We ran rev-vdW-DF2 on WO2F adsorbed on W(110) and found that its ΔZPE of adsorption is 0.02 eV, its Bader charge on the adsorbate (net) is -1.44 e, its ΔΦ (after minus before adsorption) at one adsorbate per 1.14 nm² is 0.32 eV and its highest harmonic vibrational frequency of the adsorbate is 723 cm^-1.

We ran HISS on regular Hf–O bond near the interface between amorphous InGa3Zn2O8 and amorphous HfO2 on top of it (3.0 Å into the amorphous HfO2 from interface 1, total charge 0, reaction: Hf-O + H2O → Hf-OH + H-O) (remark: one path at one site in one model; a route with other bond changes is lower; an end point may not be fully relaxed; may include a change elsewhere in the stack; the path dips below its start; the reactants have a lower arrangement; not checked against measurements) and found that its activation barrier in the forward direction is 0.97 eV.

We ran ωB97M-V//ωB97X-D3(BJ) on gaseous RuOF3 (name: trifluorooxoruthenium) (remark: a ground state's spin is unsure) and found that its energy change on structural relaxation of the anion after vertical electron attachment is -0.58 eV.

We ran spin-polarized r2SCAN+rVV10 on geometries relaxed without spin on a shorted capacitor of tetragonal (P4mm) PbTiO3 (001) between Ru-ended RuAl(001) electrodes (17 cation planes thick, ending in PbO, CsCl-type RuAl strained to fit the film, abrupt single-domain model) (remark: the same calculation in r2SCAN+rVV10 missed its lab check; the electrode is strained by up to 8.0%; includes any change in the interface's bonding) and found that its n-type SBH difference between polarization states (away from minus toward the electrode) is -0.22 eV.